PBEsol on r²SCAN geometries predicts that Cu interstitial in a-ZnSnO3 (charge -1, Fermi level at mid-gap, mean over cells' lowest sites) (remark: not checked against measurements; a learned potential made the glass; charge or spin leaves the guest in some cells) has an E_sol vs. bulk Cu of 0.37 eV and a dissolution energy with respect to a free Cu atom of -3.70 eV.
PBEsol on rescaled r²SCAN geometries gives the hydrogen interstitial (H(i)) in titanium trialuminide [I4/mmm] (most stable site, H taken from H2 gas) (remark: not checked against measurements) a dissolution energy neglecting zero-point vibrations of -0.04 eV and a solution energy including r2SCAN zero-point energy of 0.00 eV.
PBEsol on rescaled r²SCAN geometries gives the oxygen interstitial (O(i)) in ScAl [Pm-3m] (most stable site, O next to 2 Al and 4 Sc, O taken from O2 gas) (remark: not checked against measurements) a dissolution energy neglecting zero-point vibrations of -4.75 eV and a solution energy including r2SCAN zero-point energy of -4.73 eV.
r²SCAN on r²SCAN+rVV10 geometries predicts that one Ar atom in amorphous silicon oxycarbide with 9% C and no H (modelled as Si42C10O64) (at one cell's lowest site, centred 3.4 Å from the nearest atom of the undisturbed glass, closest contact Ar to O 3.41 Å) (remark: not checked against measurements; the glass is a bond-switching model) has an incorporation energy relative to the isolated gas species (negative if bound) of -0.09 eV.